Computed values

[ωB97M-V//PBE0-D3(BJ)] gas-phase reaction Sn(OEt)4 → SnH(OEt)3 + MeCHO (remark: not checked against measurements): single-step enthalpy barrier at 298 K = 191.0 kJ mol⁻¹, ΔG‡ (298 K, 1 bar), one step = 193 kJ mol⁻¹, ΔG‡ (500 K, 1 bar), one step = 193 kJ mol⁻¹, ΔG‡ (700 K, 1 bar), one step = 192 kJ mol⁻¹
[CCSD(T)//PBE0-D3(BJ)] gas-phase reaction P(OiPr)3 → PH(OiPr)2 + Me2CO (remark: not checked against measurements): single-step enthalpy barrier at 298 K = 259.3 kJ mol⁻¹